Calculated properties

Q: What does r²SCAN+rVV10 give for La3N2 in R-3m?
A: The permittivity at 633 nm (ε1) is -0.59 and the permittivity at 633 nm (ε2) is 6.4.

Q: What does r²SCAN+rVV10 give for monoclinic La6Ge2Se3S in No. 12?
A: The permittivity at 633 nm (ε1) is 3.6 and the permittivity at 633 nm (ε2) is 7.0.

Task: estimate the r2SCAN result for orthorhombic La5NiIn2 in No. 55.
Answer: permittivity at 633 nm (ε1) -2.2 and permittivity at 633 nm (ε2) 18

Q: What does r2SCAN give for orthorhombic RhPt3Ge2 in No. 26?
A: The permittivity at 633 nm (ε1) is 1.8 and the permittivity at 633 nm (ε2) is 23.

Task: estimate the r2SCAN result for NiIr2InB in P4/mmm.
Answer: permittivity at 633 nm (ε1) 3.3 and permittivity at 633 nm (ε2) 18

Task: estimate the r2SCAN result for Ti3NiRh2Ga3 in P-62m.
Answer: permittivity at 633 nm (ε1) 9.7 and permittivity at 633 nm (ε2) 28

Task: estimate the r²SCAN+rVV10 result for Ba6AsSe2Cl3 in C2/m.
Answer: permittivity at 633 nm (ε1) 2.5 and permittivity at 633 nm (ε2) 0.32

Task: estimate the r2SCAN result for Co2AlSi in P4/mmm.
Answer: permittivity at 633 nm (ε1) 7.4 and permittivity at 633 nm (ε2) 9.1

Q: What does r²SCAN+rVV10 give for monoclinic In3Ga2Bi2 in No. 12?
A: The permittivity at 633 nm (ε1) is -23 and the permittivity at 633 nm (ε2) is 32.

Q: What does r2SCAN give for monoclinic Sc3Zn2Al2 in No. 12?
A: The permittivity at 633 nm (ε1) is 0.72 and the permittivity at 633 nm (ε2) is 22.

Q: What does r2SCAN give for tetragonal Ca2AgZn3Sn4 in No. 115?
A: The permittivity at 633 nm (ε1) is 3.8 and the permittivity at 633 nm (ε2) is 23.

Q: What does r²SCAN+rVV10 give for rhombohedral La8P3NTe4 in No. 166?
A: The permittivity at 633 nm (ε1) is 6.7 and the permittivity at 633 nm (ε2) is 2.3.

Q: What does r2SCAN give for Sc6ZrS8 in Fm-3m?
A: The permittivity at 633 nm (ε1) is -3.3 and the permittivity at 633 nm (ε2) is 2.4.

Task: estimate the r2SCAN result for cubic copper(I) antimonide (Cu3Sb) in No. 225.
Answer: permittivity at 633 nm (ε1) -1.6 and permittivity at 633 nm (ε2) 46

Task: estimate the r2SCAN result for orthorhombic CoNi5 in No. 65.
Answer: permittivity at 633 nm (ε1) -12 and permittivity at 633 nm (ε2) 24

Task: estimate the r2SCAN result for orthorhombic MoRu in No. 65.
Answer: permittivity at 633 nm (ε1) 5.3 and permittivity at 633 nm (ε2) 47

Task: estimate the r2SCAN result for tetragonal NbNiRhGa in No. 119.
Answer: permittivity at 633 nm (ε1) 11 and permittivity at 633 nm (ε2) 28

Task: estimate the r2SCAN result for tetragonal La2IrGa8 in No. 123.
Answer: permittivity at 633 nm (ε1) -5.7 and permittivity at 633 nm (ε2) 23

Q: What does r2SCAN give for orthorhombic WMoB2 in No. 38?
A: The permittivity at 633 nm (ε1) is -11 and the permittivity at 633 nm (ε2) is 22.

Q: What does r2SCAN give for Tm3Ru2Ge3 in Cmcm?
A: The permittivity at 633 nm (ε1) is 3.3 and the permittivity at 633 nm (ε2) is 15.

Task: estimate the r2SCAN result for monoclinic Nb2V4C3P3 in No. 15.
Answer: permittivity at 633 nm (ε1) 2.3 and permittivity at 633 nm (ε2) 21

Q: What does r2SCAN give for In3Sn2 in Immm?
A: The permittivity at 633 nm (ε1) is -36 and the permittivity at 633 nm (ε2) is 23.

Q: What does r2SCAN give for monoclinic Y3Rh7P4 in No. 12?
A: The permittivity at 633 nm (ε1) is 4.1 and the permittivity at 633 nm (ε2) is 21.

Q: What does r2SCAN give for cubic Fe2VGa in No. 225?
A: The permittivity at 633 nm (ε1) is 8.6 and the permittivity at 633 nm (ε2) is 21.